Computed values

Q: What does PBEsol+SOC give for the Pb_Pd defect in pyrite-type palladium diselenide (1/8 substitution) (remark: doubtful)?
A: The substitution energy is 1.2 eV.

Q: What does PBEsol give for the Mg_Hf defect (15-fold site) in Hf5Ge3 (space group P63/mcm) (1/20 substitution)?
A: The substitution energy is 1.1 eV.

Task: estimate the PBEsol result for the S_P defect (site 2 of 3) in Al7P3AsSb3 (space group R3m) (1/9 substitution) (remark: doubtful: it relaxed to a cell whose proportions differ from the given one's by over 8%).
Answer: substitution energy 0.2 eV

Task: estimate the PBEsol result for Pb substituting for Sn in SnGe2Si2 (space group P-1) (1 in 6).
Answer: substitution energy 0.6 eV

Task: estimate the HSE06 result for the Ag_Zn defect in Zn2WO4 (space group C2/c) (1/8 substitution).
Answer: substitution energy 1.3 eV

Task: estimate the HSE06 result for the In_Al defect in YZn2Al2 (space group I4/mmm) (1/10 substitution).
Answer: substitution energy 0.3 eV

Q: What does PBEsol give for the As_V defect (12-fold site) in V3B2 (space group P4/mbm) (1/18 substitution)?
A: The substitution energy is 1.6 eV.

Q: What does MS1 give for Au substituting for Ni in NiHfP2 (space group P4/nmm) (1 in 8) (remark: doubtful: it includes the strain energy of another functional's geometry)?
A: The substitution energy is 2.1 eV.

Q: What does HSE06 give for the Cd_Al defect (next to 11 Mo and 1 Nb) in NbMo11Al4 (space group Amm2) (1/8 substitution)?
A: The substitution energy is 2.6 eV.

Task: estimate the HSE06 result for Zr substituting for Hf in HfTi5N5 (space group C2/m) (1 in 4) (remark: doubtful: it includes the strain energy of another functional's geometry).
Answer: substitution energy 0.1 eV

Q: What does r2SCAN+rVV10 give for Co substituting for Fe (site 1 of 4) in Sc3Fe8Ga (space group Cm) (1 in 24) (remark: doubtful: it includes the strain energy of another functional's geometry)?
A: The substitution energy is -0.4 eV.

Task: estimate the LDA result for the Cd_Ca defect (14-fold site) in Ca9Sn3O2 (space group P-3m1) (1/18 substitution) (remark: doubtful: it includes the strain energy of another functional's geometry).
Answer: substitution energy 2.0 eV

Q: What does PBEsol give for the Si_As defect (site 2 of 3) in In5AlN3As3 (space group Cm) (1/9 substitution)?
A: The substitution energy is 1.2 eV.

Q: What does LDA give for the Co_Si defect (site 7 of 10) in SnGeSi10 (space group Pmm2) (1/20 substitution) (remark: doubtful: it includes the strain energy of another functional's geometry)?
A: The substitution energy is 1.5 eV.

Task: estimate the optB88-vdW result for Ru substituting for Ta in L12 TaRh3 (space group Pm-3m) (1 in 8) (remark: doubtful: it includes the strain energy of another functional's geometry).
Answer: substitution energy 3.2 eV

Task: estimate the HSE06 result for the Mg_Ge defect in niobium digermanide (space group P3212) (1/18 substitution).
Answer: substitution energy 0.5 eV

Q: What does PBEsol give for the Sc_Zr defect (8-fold site) in Zr5NiSb3 (space group P63/mcm) (1/20 substitution)?
A: The substitution energy is -0.1 eV.

Task: estimate the r2SCAN result for In substituting for Cu in La2CuO4 (space group Cmce) (1 in 4).
Answer: substitution energy -0.7 eV

Task: estimate the PBEsol result for the S_P defect (site 1 of 5) in Al3B5P5As3 (space group P3m1) (1/15 substitution) (remark: doubtful: the cells may differ in a second way, such as a distortion that only some of them made, so their differences needn't come from the stated change).
Answer: substitution energy 1.1 eV

Task: estimate the GAM result for the Cd_Au defect in MgScPtAu (space group F-43m) (1/16 substitution) (remark: doubtful: it includes the strain energy of another functional's geometry).
Answer: substitution energy 0.7 eV

Q: What does r2SCAN+rVV10 give for the Co_Ni defect in O1-nickel(IV) oxide (1/9 substitution)?
A: The substitution energy is -0.4 eV.

Q: What does PBEsol give for Al substituting for Ge in PtNi3GeSi3 (space group R3) (1 in 4)?
A: The substitution energy is -1.4 eV.

Task: estimate the SevenNet-l3i5 (machine-learned potential) result for the P_N defect (site 3 of 4) in ordered Y3Sc0.5In0.5N4 (space group P2/m) (1/16 substitution).
Answer: substitution energy 1.4 eV

Task: estimate the PBEsol result for Co substituting for Ni in Ni6CuIn5 (space group P-6m2) (1 in 18).
Answer: substitution energy 0.6 eV